Calculated properties

formula & symmetry & system & measured & functional & remark & result \\
\hline
MgCdSSe & P3m1 & (11-20) surface, 6.3 Å film & - & HSE06@PBE & - & computed electronic band gap 3.09 eV \\
Hg4SeS3 & P-43m & - & - & DFT (LDA) & - & mixing energy relative to HgS and HgSe in the F-43m structure 3.260 meV per atom \\
MgCd4STe4 & Cm & (010) surface, 4.6 Å film & - & MACE-MPA-0 (machine-learned potential) & - & γ_surf 0.18 J/m2 \\
beta-SiC & - & - & band gap 2.3 eV (3C, indirect) & PBE0@PBE & - & computed electronic band gap 2.87 eV \\
InGaS2 & P-3m1 & - & - & PBE+D3(BJ) & - & cell volume per atom 23.8 Å³ per atom \\
ZrHfO4 & I-4m2 & - & - & revPBE & doubtful: it includes the strain energy of another functional's geometry & E_f -3.35 eV atom⁻¹ \\
Mg2GeSiN4 & P21 & Al substituting for Si, 1 in 4 & - & DFT-PBEsol & - & substitution energy 2.32 eV \\
GeSiO4 & C2221 & (110) facet, 5.0 Å film & - & DFT-PBEsol & - & computed electronic band gap 4.31 eV \\
monoclinic NaOH & - & (010) facet, 6.8 Å film & - & HSE06@PBE & - & valence band maximum below the vacuum level 5.61 eV \\
K4Ag2SbAs & Amm2 & - & - & DFT-PBE & - & E_f -0.41 eV atom⁻¹ \\
cubic SiAs2 & - & neutral point defect C_i, 24-atom cell, As-rich & - & PET-OMat-S (machine-learned potential) & - & defect formation energy 2.39 eV \\
Si6C5Ge & Cm & point defect As_C (site 3 of 5), 1 in 15 & - & DFT-PBE & - & substitution energy 1.49 eV \\